First-principles data

We ran PBE0-D3(BJ)/SMD//B3LYP-D4 on the aqueous oxidation of the Si-Si bond of SiH(GeH3)(SiH3)-SiH3 (a cluster model of SiGe) by peracetic acid (single-step oxidation in 1 M etchant, 3 extra water molecules treated explicitly) (remark: this method missed its lab check; the change with temperature is unreliable) and found that its log10 k (Eyring, per bond, k in s⁻¹, 80 °C, 1 M etchant) is -3.7. When the aqueous cleavage of the Si-O bond of Si(OSiH3)F2-OSiH3 (a cluster model of SiO2) by HF (2 further explicit waters, etchant at 1 mol/L, associative path) is calculated with LC-ωPBE-D3(BJ)/SMD//B3LYP-D4 (remark: this method missed its lab check; the change with temperature is unreliable; rough, as its top isn't a saddle), the log10 k (Eyring, per bond, k in s⁻¹, 80 °C, 1 M etchant) is 4.2. We ran r2SCAN-D4/SMD//B3LYP-D4 on the aqueous cleavage of the Si-Si bond of SiF-Si under the dimer of a nine-atom cage cut from Si(100) and capped with H (a cluster model of silicon) by water (pure water, 3 explicit water molecules added, direct reaction, no adduct formed) (remark: this method missed its lab check; the change with temperature is unreliable; a structure keeps a stray imaginary mode; the vibrations don't confirm a saddle; a lower path may exist) and found that its common logarithm of the transition-state theory (TST) rate per bond per second in pure water at 80 °C is -2.0 and its common logarithm of the transition-state theory (TST) rate per bond per second in pure water at 160 °C is -0.8. We ran ωB97M-V/C-PCM//B3LYP-D4 on Si-O scission by HF2⁻(aq) in SiF3-OSi(CH3)3 (silylated oxide/low-k cluster model) (with 3 extra explicit water molecules and 1 M etchant, via an associative route) (remark: this method missed its lab check; the change with temperature is unreliable; rough, as its top isn't a saddle) and found that its log10 k (Eyring, per bond, k in s⁻¹, 80 °C, 1 M etchant) is 5.1. We ran DLPNO-CCSD(T)/CBS//B3LYP-D4 plus ωB97M-V/SMD solvation on the aqueous cleavage of the Al-N bond of [Al(OH)3-NH2]⁻ (a cluster model of AlN in an alkali) by water (extra explicit H2O: 3, medium: pure water, reaction: hydrolysis) (remark: this method missed its lab check; the change with temperature is unreliable; the metal has fewer neighbors than in many solids, so may react far more easily than its film; the metal may hold too few waters; ωB97M-V's barriers on metals are below measured ones) and found that its common logarithm of the transition-state theory (TST) rate per bond per second in pure water at 80 °C is 12.5 and its common logarithm of the transition-state theory (TST) rate per bond per second in pure water at 160 °C is 12.8. We ran ωB97M-V/C-PCM//B3LYP-D4 on the breaking of the silicon-silicon bond in Si(OH)3-SiH3 (a molecular model of silicon) by HF under aqueous conditions (with 3 extra explicit water molecules and 1 M etchant, via an associative route) (remark: this method missed its lab check; the change with temperature is unreliable) and found that its log10 k (Eyring, per bond, k in s⁻¹, 80 °C, 1 M etchant) is -0.4. When the aqueous cleavage of the Si-F bond of Si(OSiH3)3-F (a cluster model of fluorinated SiO2) by water (3 further explicit waters, in pure water, associative path) is calculated with r2SCAN-D4/SMD//B3LYP-D4 (remark: this method missed its lab check; the change with temperature is unreliable), the common logarithm of the transition-state theory (TST) rate per bond per second in pure water at 80 °C is 3.1 and the common logarithm of the transition-state theory (TST) rate per bond per second in pure water at 160 °C is 3.0. We ran r2SCAN-D4/SMD//B3LYP-D4 on aqueous-phase scission by HF of the silicon–oxygen bond in Si(OH)3-OPO(OH)2 (a cluster representing phosphorus-doped silica glass) (with 3 extra explicit water molecules and 1 M etchant, via an associative route) (remark: this method missed its lab check; the change with temperature is unreliable) and found that its log10 k (Eyring, per bond, k in s⁻¹, 80 °C, 1 M etchant) is 7.1. We ran LC-ωPBE-D3(BJ)/SMD//B3LYP-D4 on the aqueous cleavage of the Si-Cl bond of Si(OSiH3)(OH)2-Cl (a cluster model of SiO2 with leftover Cl) by water (helped by HF) (with 3 extra explicit water molecules and 1 M etchant, via an associative route) (remark: this method missed its lab check; the change with temperature is unreliable) and found that its log10 k (Eyring, per bond, k in s⁻¹, 80 °C, 1 M etchant) is 3.7. When the cleavage of the Si–H bond in the SiH(GeH3)F–H cluster model of SiGe by OH⁻ in aqueous solution (with 3 extra explicit water molecules and 1 M etchant, via an associative route) is calculated with ωB97M-V/C-PCM//B3LYP-D4 (remark: this method missed its lab check; the change with temperature is unreliable; rough, as its top isn't a saddle), the log10 k (Eyring, per bond, k in s⁻¹, 80 °C, 1 M etchant) is 4.9. We ran PBE0-D3(BJ)/SMD//B3LYP-D4 on the aqueous cleavage of the Si-N bond of Si(OSiH3)2(OH)-NHSiH3 (a cluster model of silicon oxynitride) by F⁻ (3 further explicit waters, etchant at 1 mol/L, associative path) (remark: this method missed its lab check; the change with temperature is unreliable; ωB97M-V's Si-N barriers are far below those from measured etch rates) and found that its log10 k (Eyring, per bond, k in s⁻¹, 80 °C, 1 M etchant) is 1.4. We ran PBE0-D3(BJ)/SMD//B3LYP-D4 on the aqueous cleavage of the Si-O bond of Si(OH)2-O in the ring Si(OH)2O(Si(OH)2O)3 (a cluster model of SiO2) by water (model with 3 extra explicit waters, reacting associatively in pure water) (remark: this method missed its lab check; the change with temperature is unreliable) and found that its common logarithm of the transition-state theory (TST) rate per bond per second in pure water at 80 °C is -0.2 and its common logarithm of the transition-state theory (TST) rate per bond per second in pure water at 160 °C is 1.2. We ran PBE0-D3(BJ)/SMD//B3LYP-D4 on the aqueous oxidation of the Si-Si bond of SiH2(OH)-SiH2CH3 (a cluster model of carbon-doped silicon) by H2O2 (3 further explicit waters, etchant at 1 mol/L, multistep oxidation) (remark: this method missed its lab check; the change with temperature is unreliable) and found that its log10 k (Eyring, per bond, k in s⁻¹, 80 °C, 1 M etchant) is -3.3. We ran LC-ωPBE-D3(BJ)/SMD//B3LYP-D4 on the aqueous cleavage of the Si-O bond of Si(OH)3-OSi(OH)3 (a cluster model of SiO2) by F⁻ (4 further explicit waters, etchant at 1 mol/L, associative path) (remark: this method missed its lab check; the change with temperature is unreliable) and found that its log10 k (Eyring, per bond, k in s⁻¹, 80 °C, 1 M etchant) is 2.6. We ran ωB97M-V/C-PCM//B3LYP-D4 on the aqueous oxidation of the Ge-Si bond of GeH(SiH3)F-SiH3 (a cluster model of SiGe) by HO2⁻ (3 further explicit waters, etchant at 1 mol/L, multistep oxidation) (remark: this method missed its lab check; the change with temperature is unreliable; ωB97M-V's barriers for Ge and SiGe are far above those from measured etch rates) and found that its log10 k (Eyring, per bond, k in s⁻¹, 80 °C, 1 M etchant) is 6.6. We ran r2SCAN-D4/SMD//B3LYP-D4 on the aqueous cleavage of the Si-Si bond of SiH2(OH)-SiH2BH3⁻ (a cluster model of boron-doped silicon) by OH⁻ (with 3 extra explicit water molecules and 1 M etchant, via an associative route) (remark: this method missed its lab check; the change with temperature is unreliable; continuum solvation is poor at so high a charge; B3LYP-D4 and ωB97M-V disagree, so the saddle may be misplaced) and found that its log10 k (Eyring, per bond, k in s⁻¹, 80 °C, 1 M etchant) is -2.3. We ran DLPNO-CCSD(T)/CBS//B3LYP-D4 plus ωB97M-V/SMD solvation on the aqueous etch step in which H2O breaks the Si-O bond of SiH2(OSiH3)-OSiH3 (a cluster representing HSQ) (model with 3 extra explicit waters, reacting associatively in pure water) (remark: this method missed its lab check; the change with temperature is unreliable) and found that its common logarithm of the transition-state theory (TST) rate per bond per second in pure water at 80 °C is -1.4 and its common logarithm of the transition-state theory (TST) rate per bond per second in pure water at 160 °C is -0.4. We ran ωB97M-V/C-PCM//B3LYP-D4 on the aqueous oxidation of the Si-Ge bond of Si(OSiH3)2(GeH3)-GeH3 (a cluster model of SiGe under its native oxide) by H2O2 (3 further explicit waters, etchant at 1 mol/L, multistep oxidation) (remark: this method missed its lab check; the change with temperature is unreliable; ωB97M-V's barriers for Ge and SiGe are far above those from measured etch rates) and found that its log10 k (Eyring, per bond, k in s⁻¹, 80 °C, 1 M etchant) is -5.5. When the aqueous cleavage of the B-O bond of [B(OH)3-OSiH3]⁻ (a cluster model of borosilicate glass) by acid hydrolysis with H3O⁺ (3 further explicit waters, etchant at 1 mol/L, dissociative path) is calculated with r2SCAN-D4/SMD//B3LYP-D4 (remark: this method missed its lab check; the change with temperature is unreliable), the log10 k (Eyring, per bond, k in s⁻¹, 80 °C, 1 M etchant) is 7.7 and the log10 k (Eyring, per bond, k in s⁻¹, 160 °C, 1 M etchant) is 8.7. When HF-induced Si–O bond scission in Si(CH3)(OH)2–OSiH3 (low-k OSG cluster model) in water (with 3 extra explicit water molecules and 1 M etchant, via an associative route) is calculated with LC-ωPBE-D3(BJ)/SMD//B3LYP-D4 (remark: this method missed its lab check; the change with temperature is unreliable), the log10 k (Eyring, per bond, k in s⁻¹, 80 °C, 1 M etchant) is 0.0. When aqueous-phase hydrolysis by H2O of the Si–O bond of the SiO_xN_y model cluster SiF3-OSi(NH2)3 (model with 3 extra explicit waters, reacting associatively in pure water) is calculated with ωB97M-V/C-PCM//B3LYP-D4 (remark: this method missed its lab check; the change with temperature is unreliable; a lower path may exist), the common logarithm of the transition-state theory (TST) rate per bond per second in pure water at 80 °C is 4.5 and the common logarithm of the transition-state theory (TST) rate per bond per second in pure water at 160 °C is 5.4. We ran ωB97M-V/C-PCM//B3LYP-D4 on Si-O bond cleavage in SiF3-OB(OH)2 (a borosilicate glass cluster model) by F⁻ in aqueous solution (with 3 extra explicit water molecules and 1 M etchant, via an associative route) (remark: this method missed its lab check; the change with temperature is unreliable) and found that its log10 k (Eyring, per bond, k in s⁻¹, 80 °C, 1 M etchant) is 6.1. We ran LC-ωPBE-D3(BJ)/SMD//B3LYP-D4 on the aqueous cleavage of the Ga-O bond of Ga(OH)2(H2O)-OSn(OH)3 (a cluster model of an oxide of In, Ga, Zn or Sn, such as IGZO or ITO) by water (extra explicit H2O: 3, medium: pure water, reaction: hydrolysis) (remark: this method missed its lab check; the change with temperature is unreliable; the metal has fewer neighbors than in many solids, so may react far more easily than its film; the metal may hold too few waters; ωB97M-V's barriers on metals are below measured ones; forms with a further bridge, which can be much lower, were left out) and found that its common logarithm of the transition-state theory (TST) rate per bond per second in pure water at 80 °C is 8.7 and its common logarithm of the transition-state theory (TST) rate per bond per second in pure water at 160 °C is 9.5. When the aqueous cleavage of the Ge-N bond of Ge(OH)3-NHGe(OH)3 (a cluster model of the oxidised surface of a nitride of Ge) by HF (3 further explicit waters, etchant at 1 mol/L, associative path) is calculated with PBE0-D3(BJ)/SMD//B3LYP-D4 (remark: this method missed its lab check; the change with temperature is unreliable), the log10 k (Eyring, per bond, k in s⁻¹, 80 °C, 1 M etchant) is 7.5. When NH2O⁻-mediated Si–O bond scission in the SiO2 model cluster SiF3-OSiH3 in water (with 3 extra explicit water molecules and 1 M etchant, via an associative route) is calculated with DLPNO-CCSD(T)/CBS//B3LYP-D4 plus ωB97M-V/SMD solvation (remark: this method missed its lab check; the change with temperature is unreliable), the log10 k (Eyring, per bond, k in s⁻¹, 80 °C, 1 M etchant) is 3.5. When the H3PO4-promoted aqueous-phase hydrolysis of the Si-O linkage in the SiF3-OSi(OH)2F cluster representing SiO2 (with 3 extra explicit water molecules and 1 M etchant, via an associative route) is calculated with r2SCAN-D4/SMD//B3LYP-D4 (remark: this method missed its lab check; the change with temperature is unreliable; rough, as its top isn't a saddle), the log10 k (Eyring, per bond, k in s⁻¹, 80 °C, 1 M etchant) is 6.6 and the log10 k (Eyring, per bond, k in s⁻¹, 160 °C, 1 M etchant) is 5.6. When the aqueous cleavage of the Si-H bond of SiH(GeH3)2-H (a cluster model of SiGe) by OH⁻ (3 further explicit waters, etchant at 1 mol/L, associative path) is calculated with LC-ωPBE-D3(BJ)/SMD//B3LYP-D4 (remark: this method missed its lab check; the change with temperature is unreliable), the log10 k (Eyring, per bond, k in s⁻¹, 80 °C, 1 M etchant) is -0.4. When the aqueous oxidation of the Si-H bond of Si(OSiH3)3-H (a cluster model of silicon's native oxide) by H2O2 with NH3 (3 further explicit waters, etchant at 1 mol/L, its parts already together, multistep oxidation) is calculated with PBE0-D3(BJ)/SMD//B3LYP-D4 (remark: this method missed its lab check; the change with temperature is unreliable), the log10(k_Eyring/s⁻¹) per bond at 80 °C with 1 mol/L pre-associated etchant is 0.0. When the aqueous oxidation of the Si-H bond of Si(BH3⁻)(SiH3)(OH)-H (a cluster model of silicon with boron) by H2O2 (single-step oxidation in 1 M etchant, 3 extra water molecules treated explicitly) is calculated with PBE0-D3(BJ)/SMD//B3LYP-D4 (remark: this method missed its lab check; the change with temperature is unreliable; B3LYP-D4 and ωB97M-V disagree, so the saddle may be misplaced), the log10 k (Eyring, per bond, k in s⁻¹, 80 °C, 1 M etchant) is -5.1. We ran LC-ωPBE-D3(BJ)/SMD//B3LYP-D4 on F⁻ attack on a SiF3-OSi(OSiH3)3 cluster representing SiO2 with Si–O bond rupture in aqueous medium (with 3 extra explicit water molecules and 1 M etchant, via an associative route) (remark: this method missed its lab check; the change with temperature is unreliable) and found that its log10 k (Eyring, per bond, k in s⁻¹, 80 °C, 1 M etchant) is 5.0. When Ge-H hydrolysis of GeH(GeH3)2-H by H2O (Ge cluster model, aqueous) (1 further explicit water, in pure water, direct path with no adduct) is calculated with r2SCAN-D4/SMD//B3LYP-D4 (remark: this method missed its lab check; the change with temperature is unreliable; ωB97M-V's barriers for Ge and SiGe are far above those from measured etch rates), the common logarithm of the transition-state theory (TST) rate per bond per second in pure water at 80 °C is -18.1 and the common logarithm of the transition-state theory (TST) rate per bond per second in pure water at 160 °C is -13.6. We ran ωB97M-V/C-PCM//B3LYP-D4 on hydrolytic Si–O cleavage facilitated by aqueous F⁻ in a Si(OH)3-OSiH3 cluster representing SiO2 (with 3 extra explicit water molecules and 1 M etchant, via an associative route) (remark: this method missed its lab check; the change with temperature is unreliable) and found that its log10 k (Eyring, per bond, k in s⁻¹, 80 °C, 1 M etchant) is 1.3.